Simulation summary

Formula & Case & Theory & Remark & Result \\
\hline
H/Si(100)-(2×1) at 1 ML coverage (one H on each dimerized Si) & band of the antisymmetric C-H stretch of CH2 bonded to two C (mixed with the antisymmetric C-H stretch of CH2 bonded to C and Si; one mode per cell) at the reacting site after the step Si-H* + Si(nPr)(OMe)3 → Si-Si(nPr)(OMe)2* + MeOH, A_cell = 1.2 nm² & r²SCAN+rVV10 & the product may have lower forms & ⟨d⟩ of the stretching bonds 1.096 Å; Cartesian IFC between the bonded atoms in the bond direction 28.8 eV/Å²; weight of the assigned motion in the band 55 % \\
methylated amorphous SiO2 (a model of SiOCH), with 2.8 Si-CH3 and 1.4 OH per nm² & reaction O-[C3H9Si]* + Ta(NMe2)5 → O-Ta(NMe2)4* + [C3H9Si]NMe2 (Ta(NMe2)5 = pentakis(dimethylamido)tantalum) at a full inhibitor layer of (dimethylamino)trimethylsilane (bound by SiMe3(NMe2) + H* → SiC3H9* + C2H7N; 0.7 per nm²), 1.45 nm² cell, gas at 10 Pa & transition-state theory on rev-vdW-DF2//r²SCAN+rVV10 & not checked against measurements; a higher saddle may lie on the way; from a constrained structure, not a true saddle; one patch of a glass that a learned potential made; the separated products may be too high; the slab may have a lower form; with estimated vibrations & log10 of the net rate per site in s⁻¹ at 150 °C, ignoring competing reactions -26.4; log10 of the net rate per site in s⁻¹ at 250 °C, ignoring competing reactions -21.8; log10 of the net rate per site in s⁻¹ at 350 °C, ignoring competing reactions -18.6 \\